Calculated properties

formula  symmetry  case  functional  remark  result  observed
CoAg  P-6m2  -1% uniaxial strain along [11-20]  GGA-PBE  -  density of states within about 0.2 eV of the Fermi level 0.977 states/eV per atom; mean Fermi velocity 3.443 10⁵ m/s; spin polarisation near the Fermi level -69.78 %; largest spin moment on one atom 1.817 μB; energy relative to the unstrained cell 0.822 meV/atom; uniaxial stress, positive in tension -1.741 GPa  -
H4NiO2BrCl  Cm  -  GGA-PBE  -  density 2.821 g/cm³; mean distance to the nearest neighbour 1.419 Å; lattice constant a 8.075 Å; lattice constant b 8.676 Å; lattice constant c 3.631 Å; β of the conventional cell 103.5 °  -
Zr₂AgCuSi₄  P4̄m2, tetragonal  -  GGA-PBEsol  -  volume 15.8 Å³/atom  -
Ca₂ZrSnO₆  P4/mmm, tetragonal  on the lattice of Sr2ZrSnO6  GGA-PBEsol  -  mean distance to the nearest neighbour 2.199 Å; mean distance from the Ca site to its 12 nearest neighbours 2.893 Å  -
VZrC₂  P4/mmm, tetragonal  on the lattice of HfZrC2  GGA-PBEsol  -  density of states within about 0.2 eV of the Fermi level 0.587 states/eV per atom; mean Fermi velocity 3.457 10⁵ m/s; largest spin moment on one atom 0.001 μB  -
ReWS₂Se₂  P6̄m2, hexagonal  -  LDA  -  density of states at the Fermi level 0.373 states/eV per atom  -
HfSSe  P3m1, trigonal  +0.5% biaxial strain in the (0001) plane  GW (G₀W₀@PBE)  -  theoretical smallest direct gap 2.516 eV  -
ordered Hf₀.₅Zr₀.₅SnS₄  P3m1, trigonal  +0.8% biaxial strain in the (0001) plane  PBE+D3(BJ)  -  lattice constant a 3.672 Å; lattice constant c 23.17 Å; density 4.685 g/cm³; mean distance to the nearest neighbour 2.570 Å; shortest distance from Hf to its first shell of neighbours 2.551 Å; longest distance from Hf to its first shell of neighbours 2.552 Å  -
Ag5CuSn2  Pm  -  PET-OMat-S (machine-learned potential)  -  formation energy 0.01 eV/atom  -
tetrataenite (NiFe)  -  -  LDA  -  density of states within about 0.2 eV of the Fermi level 0.705 states/eV per atom; spin polarisation near the Fermi level -30.77 %; largest spin moment on one atom 2.524 μB  Fe0.5Ni0.5 (alloy, Fm-3m): ordered moment 2.54 μB (single crystal, for Fe, 300 K, disordered, neutron scattering)
ordered Sn₀.₅Si₀.₅O₂  Cmmm, orthorhombic  +0.8% uniaxial strain along [100]  GGA-PBEsol  -  energy relative to the unstrained cell 0.706 meV/atom; uniaxial stress, positive in tension 3.197 GPa  -
Ta₅Ti₂C₆Si  R3m, rhombohedral  -  SevenNet-l3i5 (machine-learned potential)  -  bulk modulus 242 GPa  -
Cu₂NiSn  F4̄3m, cubic  -  GGA-PBE  without LO-TO splitting  highest zone-center phonon frequency 195 cm-1  -
CdHgSTe  R3m  at 0.5 GPa  PBEsol+D3  without LO-TO splitting  highest zone-center phonon frequency 292 cm-1  -
TaVMoO₈  Cm, monoclinic  -1% uniaxial strain along [001]  GGA-PBEsol  -  volume 13.2 Å³/atom  -
ordered MnSe₀.₅Te₀.₅  Cm, monoclinic  -1% biaxial strain in the (010) plane  GGA-PBEsol  -  net magnetic moment 0.00 μB/atom  -